Simulation summary

[PBE0-D3(BJ)//ωB97X-D3(BJ)] electron-impact cracking of WOI gas to WI⁺ + O + 2e⁻ (remark: not checked against measurements): thermochemical threshold energy at 0 K = 14.89 eV
[scalar-relativistic CCSD(T)] pair of neutral I and Bi atoms in vacuum, ΔE = E_pair − ΣE_atom, lowest electronic state identified (remark: not checked against measurements; lacks spin-orbit coupling, which matters here): interaction energy (1.2 Å apart) = 169.6 eV, interaction energy (1.3 Å apart) = 114.0 eV, interaction energy (1.4 Å apart) = 77.62 eV, interaction energy (1.5 Å apart) = 53.18 eV, interaction energy (1.6 Å apart) = 36.36 eV, interaction energy (1.8 Å apart) = 16.26 eV
[PBEsol on HSE06 geometries] monoclinic HfO₂, Ruᵢ, charge +1, spin 1/2, about Ci symmetry, nucleus: O with 1 Ru at 2.06 Å and 3 Hf at 2.10 to 2.20 Å, 2.06 Å from the atom with the most spin, mean of 2 alike: isotropic ¹⁷O hyperfine coupling a = -1.84 MHz, axial ¹⁷O hyperfine coupling b (A∥ = a + 2b) = -3.01 MHz, quadrupole coupling eQVzz/h of ¹⁷O = -3.38 MHz, net spin on the atom (in its Voronoi cell) = 0.017 electrons
[RPBE on r²SCAN+rVV10 geometries] short-circuited TiN(111)/Al₀.₆₇Sc₀.₃₃N(0001)/TiN(111) capacitor with a wurtzite film and Ti-terminated electrodes, 8 cation planes thick, ordered alloy with zigzag chains of the rarer cation, rock-salt TiN strained to fit the film, abrupt single-domain model, with 1 N added for each outermost cation at its top interface, polarized toward the top interface (remark: not checked against measurements; the electrode is strained by up to 5.6%): shift of the top interface's electron barrier from the stoichiometric interface's = 0.21 eV
[PBEsol + Boltzmann transport with electron-phonon scattering] Li₂AuIn (F-43m) (remark: the same calculation in r2SCAN missed its lab check on Hall coefficients for a constant mean free path): ordinary weak-field Hall coefficient at 295 K (negative if electron-like) = 1.38 ×10⁻¹⁰ m³/C, phonon-limited Hall mobility at 295 K = 16 cm²/(V s)
[PBEsol on r²SCAN geometries] Si_i in amorphous Ti₃₇Al₂₇C₃₆, largest-void insertion with ionic relaxation, mean of the per-site values (remark: the same calculation in r2SCAN missed its lab check; a learned potential made the glass; single hops understate the barrier to diffusion): barrier of the easiest single hop = 1.30 eV, solution energy at the easiest hop's saddle (against bulk Si) = 1.18 eV
[LAK on r²SCAN geometries] a-GaZnO (Ga:Zn = 1:1), O atom (bonded to 2 Ga and 2 Zn; 2.53 Å from the defect) at an O vacancy holding two H (charge 0; as two H on metals; the missing O was bonded to 2 Ga and 2 Zn; nearest metals Ga at 1.9 Å, Zn at 2.3 Å, Zn at 2.7 Å, Zn at 3.0 Å and Ga at 3.0 Å) (remark: such values missed their lab check; a learned potential made the glass): quadrupole coupling C_Q of ¹⁷O = -3.37 MHz
[DFT-r2SCAN] tetragonal Hf₀.₅Zr₀.₅O₂ (P42/nmc), εxx = εyy = +1% referred to the polar phase's (111) plane, this phase's own lowest-energy orientation, one SQS realization, Hf₁₆Zr₁₆O₆₄ (remark: the same calculation in r2SCAN+rVV10 missed its lab check): energy relative to the polar Pca21 film = 53.0 meV per formula unit